## ZrTi3Si8 (Amm2), +0.8% uniaxial strain along [010]
DFT (r2SCAN) results
volume: 14.9 A^3/atom

## ZrTi2VSi4 (Pmm2, orthorhombic)
DFT (PBE) results
volume: 15.6 A^3/atom